Calculated properties

compound  case  functional  remark  result
gaseous Rh(hfac)(cod)  cod: 1,5-cyclooctadiene, hfac: hexafluoroacetylacetonato  PBE0-D3(BJ)  -  permanent dipole moment 3.61 D; energy of the highest occupied molecular orbital -6.47 eV; calculated HOMO–LUMO gap 4.02 eV; zero-point vibrational correction 660.6 kJ/mol; S°_298 608 J/(mol K); harmonic wavenumber of the most intense infrared absorption 1236 cm⁻¹
gaseous PtOCl2  name: dichlorooxoplatinum  ωB97M-V without VV10//ωB97X-D3(BJ)  a ground state's spin is unsure  permanent dipole moment 0.19 D
gaseous Ca(dmp)2  dmp: 3-dimethylaminopropyl  PBE0-D3(BJ)  -  permanent dipole moment 4.37 D; energy of the highest occupied molecular orbital -4.20 eV; calculated HOMO–LUMO gap 3.72 eV; zero-point vibrational correction 866.2 kJ/mol; S°_298 563 J/(mol K); harmonic wavenumber of the most intense infrared absorption 2960 cm⁻¹
gaseous Mo(OiPr)4  -  PBE0-D3(BJ)  a ground state's spin is unsure  permanent dipole moment 1.07 D; energy of the highest occupied molecular orbital -4.99 eV; calculated HOMO–LUMO gap 4.12 eV; zero-point vibrational correction 1028.8 kJ/mol; S°_298 702 J/(mol K); harmonic wavenumber of the most intense infrared absorption 991 cm⁻¹
an isolated pair of neutral Zn and Re atoms  lowest electronic state found, positive if the Re end is positive  scalar-relativistic r²SCAN  -  dipole moment at R = 0.8 Å 4.01 D; dipole moment at R = 0.9 Å 3.95 D; dipole moment at R = 1 Å 3.68 D; dipole moment at R = 1.1 Å 3.62 D; dipole moment at R = 1.2 Å 3.13 D; dipole moment at R = 1.3 Å 2.67 D
gaseous Si(nPr)Cl3  name: trichloro(propyl)silane  ωB97M-V without VV10//ωB97X-D3(BJ)  -  permanent dipole moment 2.15 D
gaseous Ti(C5Me5)(OiPr)3  -  PBE0-D3(BJ)  -  permanent dipole moment 1.74 D; energy of the highest occupied molecular orbital -6.07 eV; calculated HOMO–LUMO gap 5.54 eV; zero-point vibrational correction 1357.8 kJ/mol; S°_298 808 J/(mol K); harmonic wavenumber of the most intense infrared absorption 1214 cm⁻¹
gaseous VOCl3  -  PBE0-D3(BJ)  -  permanent dipole moment 0.58 D; energy of the highest occupied molecular orbital -9.70 eV; calculated HOMO–LUMO gap 5.36 eV; zero-point vibrational correction 21.3 kJ/mol; S°_298 342 J/(mol K); harmonic wavenumber of the most intense infrared absorption 523 cm⁻¹
gaseous Ga(CF3)  name: (trifluoromethyl)gallium  ωB97M-V without VV10//ωB97X-D3(BJ)  -  permanent dipole moment 3.08 D
two-atom system of uncharged Sn and Tl in free space  for the lowest state found, signed by the polarity of the thallium end  scalar-relativistic r²SCAN  -  dipole moment at R = 2.6 Å 1.26 D
two-atom system of uncharged Ni and As in free space  for the lowest state found, signed by the polarity of the arsenic end  scalar-relativistic r²SCAN  -  dipole moment at R = 2 Å -2.46 D
gaseous Ni(CO)3(thf)  name: tricarbonyl(tetrahydrofuran)nickel  ωB97M-V without VV10//ωB97X-D3(BJ)  -  permanent dipole moment 4.55 D
gaseous W(C6H6)(CO)3  name: (benzene)tricarbonyltungsten  ωB97M-V without VV10//ωB97X-D3(BJ)  -  permanent dipole moment 5.78 D
gaseous SbHCl2  name: dichlorohydridoantimony  ωB97M-V without VV10//ωB97X-D3(BJ)  -  permanent dipole moment 2.65 D
gaseous Mo(CH3N(CH3)NH)Cl3  -  ωB97X-D3(BJ)  -  total dipole moment 7.32 D
gaseous Cu(iPr-amd)  iPr-amd: N,N'-diisopropylacetamidinate  ωB97X-D3(BJ)  -  total dipole moment 0.46 D
two-atom system of uncharged Mn and Sn in free space  for the lowest state found, signed by the polarity of the tin end  scalar-relativistic r²SCAN  -  dipole moment at R = 0.7 Å 1.20 D; dipole moment at R = 0.8 Å 1.68 D; dipole moment at R = 0.9 Å -2.01 D; dipole moment at R = 1 Å 0.73 D; dipole moment at R = 1.1 Å -0.90 D; dipole moment at R = 1.2 Å -1.72 D
gaseous VCl3I  name: trichloroiodovanadium  ωB97M-V without VV10//ωB97X-D3(BJ)  -  permanent dipole moment 0.40 D
gaseous Ba(acac)2  acac: acetylacetonato  PBE0-D3(BJ)  -  permanent dipole moment 0.02 D; energy of the highest occupied molecular orbital -6.23 eV; calculated HOMO–LUMO gap 5.19 eV; zero-point vibrational correction 584.9 kJ/mol; S°_298 600 J/(mol K); harmonic wavenumber of the most intense infrared absorption 1651 cm⁻¹
gaseous Ca(OiPr)2  -  PBE0-D3(BJ)  -  permanent dipole moment 0.70 D; energy of the highest occupied molecular orbital -6.55 eV; calculated HOMO–LUMO gap 5.25 eV; zero-point vibrational correction 509.3 kJ/mol; S°_298 489 J/(mol K); harmonic wavenumber of the most intense infrared absorption 1215 cm⁻¹
gaseous [GaCl2(NH2)]2  -  PBE0-D3(BJ)  -  permanent dipole moment 0.00 D; energy of the highest occupied molecular orbital -9.00 eV; calculated HOMO–LUMO gap 7.66 eV; zero-point vibrational correction 161.8 kJ/mol; S°_298 461 J/(mol K); harmonic wavenumber of the most intense infrared absorption 898 cm⁻¹
gaseous GeEtCl3  name: trichloro(ethyl)germane  ωB97M-V without VV10//ωB97X-D3(BJ)  -  permanent dipole moment 2.94 D
gaseous Cu2C4H6O4, the dimer of Cu(OAc)  from the crystal with space group P21/m, 4 formula units per primitive cell  rev-vdW-DF2  a free molecule has an imaginary mode  permanent dipole moment 0.00 D; lowest normal-mode frequency (harmonic) 27 cm⁻¹
gaseous AlCl3(NCMe)  NCMe: acetonitrile  PBE0-D3(BJ)  -  permanent dipole moment 9.94 D; energy of the highest occupied molecular orbital -8.20 eV; calculated HOMO–LUMO gap 6.69 eV; zero-point vibrational correction 137.0 kJ/mol; S°_298 415 J/(mol K); harmonic wavenumber of the most intense infrared absorption 568 cm⁻¹
gaseous Rh(CH3CH(CH3)O)(CH2CHCH2)2  -  ωB97X-D3(BJ)  -  total dipole moment 3.53 D
gaseous Hf(SiHCl2)Cl3  -  ωB97X-D3(BJ)  -  total dipole moment 1.98 D
two-atom system of uncharged Cd and Sn in free space  for the lowest state found, signed by the polarity of the tin end  scalar-relativistic r²SCAN  -  dipole moment at R = 0.8 Å 0.87 D; dipole moment at R = 0.9 Å 0.89 D; dipole moment at R = 1 Å 0.42 D; dipole moment at R = 1.1 Å -0.68 D; dipole moment at R = 1.2 Å 0.11 D; dipole moment at R = 1.3 Å 0.42 D
two-atom system of uncharged Lu and Ir in free space  for the lowest state found, signed by the polarity of the iridium end  scalar-relativistic r²SCAN  -  dipole moment at R = 0.45 Å 0.36 D; dipole moment at R = 0.5 Å -1.46 D; dipole moment at R = 0.6 Å -0.67 D; dipole moment at R = 0.7 Å -4.94 D; dipole moment at R = 0.8 Å -4.10 D; dipole moment at R = 0.9 Å -3.49 D
gaseous TaFCl2  name: dichlorofluorotantalum  ωB97M-V without VV10//ωB97X-D3(BJ)  a ground state's spin is unsure; spin-contaminated  permanent dipole moment 0.16 D
gaseous GaF3(PMe3)  -  PBE0-D3(BJ)  -  permanent dipole moment 8.85 D; energy of the highest occupied molecular orbital -8.56 eV; calculated HOMO–LUMO gap 7.84 eV; zero-point vibrational correction 317.0 kJ/mol; S°_298 462 J/(mol K); harmonic wavenumber of the most intense infrared absorption 668 cm⁻¹
gaseous Sb(SiH3)3  name: tris(silyl)antimony  ωB97M-V without VV10//ωB97X-D3(BJ)  -  permanent dipole moment 0.16 D
gaseous GeF4(NMe3)  -  PBE0-D3(BJ)  -  permanent dipole moment 6.91 D; energy of the highest occupied molecular orbital -9.29 eV; calculated HOMO–LUMO gap 8.55 eV; zero-point vibrational correction 353.2 kJ/mol; S°_298 421 J/(mol K); harmonic wavenumber of the most intense infrared absorption 711 cm⁻¹